Q: What does DFT-PBEsol give for Cu2HfSSe2 in C2/m?
A: The formation energy is -0.80 eV/atom.

Q: What does DFT-HSE06 give for MgLiCuSiSTe3 in P1?
A: The formation energy is -0.67 eV/atom.

Task: estimate the DFT-HSE06 result for SrCaPt2Al6 in Amm2.
Answer: formation energy -0.74 eV/atom

Task: estimate the DFT-PBEsol result for Sc2NAs in R-3m.
Answer: formation energy -1.54 eV/atom

Task: estimate the PET-OMat-S (machine-learned potential) result for Na2LiCa6N3S3 in C2/m.
Answer: formation energy -1.12 eV/atom

Q: What does SevenNet-l3i5 (machine-learned potential) give for CuZrF6 in P-1?
A: The formation energy is -2.89 eV/atom.

Task: estimate the DFT-r2SCAN result for In2AlGaS4 in P1.
Answer: formation energy -0.82 eV/atom

Q: What does r2SCAN+rVV10 give for Mo3TaSe8 in P-3m1?
A: The formation energy is -0.58 eV/atom.